Computed values

thallium lead triiodide (space group Pm3̄m) | PBEsol | incompressibility: 18 GPa
LiPd₂Sb (space group Fm3̄m) | PET-OMat-S (machine-learned potential) | incompressibility: 100 GPa
ordered InTe₀.₅Se₀.₅ (space group P3m1) | rev-vdW-DF2 | incompressibility: 24 GPa
titanium(IV) carbide (space group Fm3̄m), in the TiN lattice | r²SCAN | incompressibility: 340 GPa; vs observed: unstrained TiC (cubic, Fm-3m): bulk modulus = 242 GPa (polycrystal, 293 K)
CoAg₂Cu (space group P2/m) | MACE-MPA-0 (machine-learned potential) | incompressibility: 116 GPa
NbRu₂Co (space group P4/mmm) | MACE-MPA-0 (machine-learned potential) | incompressibility: 253 GPa
Sn₂CGe (space group Cm) | PET-MAD-S 1.6 (machine-learned potential) | incompressibility: 80 GPa
W₃MoGeSi₇ (space group Pm) | PET-OMat-S (machine-learned potential) | incompressibility: 206 GPa
ScCu₂AlO₄ (space group P3̄m1) | PBEsol | incompressibility: 160 GPa
CoCu (space group Pmmn) | EAM (force field) | incompressibility: 135 GPa
SrZnSn2O6 (space group P4/mmm) | rigid-ion Morse (force field) | incompressibility: 152 GPa
In5Sb2As3 (space group C2) | PET-OMat-S+D3(BJ) (machine-learned potential) | incompressibility: 49 GPa
cubic perovskite PbSnO3 (space group Pm-3m) | PBE | incompressibility: 149 GPa
YInN₂ (space group P4/mmm) | PBE | incompressibility: 151 GPa
Y2MnCrO6 (space group P-6m2) | MACE-MPA-0 (machine-learned potential) | incompressibility: 156 GPa
scandium orthoniobate (space group P2₁) | PBEsol | incompressibility: 198 GPa